formula  system  functional  remark  result
Si$_2$H$_6$* dissociation to 2 SiH$_3$* on Ru(10$\bar{1}$5) pre-covered with 8.9 O atoms/nm²  slab cell with a surface area of 1.35 nm²  RPBE//rev-vdW-DF2  not checked against measurements; it may split as it lands; the layer rearranges into a higher form than its reference, and a lower one may exist; the search may have missed a lower arrangement of the layer  reaction energy for separately adsorbed reactants and products -2.02 eV
reaction Al(hfac)I2* → Al(hfac)I* + I* on Al/Cu-terminated η2-CuAl(001) (axes b < c < a)  hfac: hexafluoroacetylacetonate  r²SCAN+rVV10//rev-vdW-DF2  this method puts whole depositions too far uphill  reaction energy for separately adsorbed reactants and products -0.81 eV
bare cubic TaN(100), distorted  reaction MoO2Cl2 → MoO2Cl* + Cl* (dissociative adsorption), in-plane supercell area 1.54 nm²  rev-vdW-DF2//r²SCAN+rVV10  not checked against measurements; its electronic state is in doubt; the ideal slab's distortion is peculiar to this cell  energy of the product at the best site found, relative to the separated reactants -5.03 eV
the reaction Rh(hfac)(CO)2* + O* → Rh(CO)2* + CF3C(O)2CHC(CF3)O* on Rh(100)  hfac: hexafluoroacetylacetonate  optB88-vdW//rev-vdW-DF2  this method puts whole depositions too far uphill  reaction energy for separately adsorbed reactants and products 0.77 eV
SiClCH₃(ads) → SiCH₃(ads) + Cl(ads) on tetragonal MoSi₂(110) (Mo/Si termination)  -  RPBE//rev-vdW-DF2  not checked against measurements  reaction energy for separately adsorbed reactants and products -0.36 eV
dissociation of adsorbed Ir(CF$_3$C(O)CC(CF$_3$)O) into Ir* and CF$_3$C(O)CC(CF$_3$)O* on Ir(100)  -  r²SCAN+rVV10//rev-vdW-DF2  this method puts whole depositions too far uphill  reaction energy for separately adsorbed reactants and products -0.06 eV
MoOCl$_4$* → MoCl$_4$* + O* on Mo(110) already carrying 10.7 × 10¹⁴ CO/cm²  slab cell with a surface area of 1.12 nm²  r²SCAN+rVV10//rev-vdW-DF2  this method puts whole depositions too far uphill; a pose with a barely broken bond is lower; an adsorbed state may be short-lived; it may split as it lands; a ligand has nearly left the adsorbed molecule  reaction energy for separately adsorbed reactants and products -1.93 eV
(110)-oriented germanium in which every top surface atom carries one H atom  etch step (*Ge)Ge(OH)3 + H2O(g) + NH3(g) → *GeH + Ge(OH)4(g) + NH3(g) (H2O breaking the last Ge-Ge back bond, with NH3 as the proton's relay; once the site has reacted with 2 H2O), A$_{cell}$ = 1.36 nm²  r²SCAN+rVV10  not checked against measurements; may include the relief of strain in an etched pit  net energy change from isolated reactants to isolated products -0.74 eV; reaction energy from separated reactants to adsorbed products -1.35 eV; E$_{des}$ (both gaseous products together) 0.62 eV